Compound  System  Method  Remark  Energy of adsorption, negative when adsorption is favorable [eV]
GaMe3 adsorbed on amorphous SiO2 with 4.1 OH per nm²  coverage 0.69 per nm², intact  ωB97M-V//r²SCAN+rVV10  the same calculation in r2SCAN+rVV10 missed its lab check; one small patch, and a learned potential made the glass; the surface is metastable, as it has a lower form  -0.80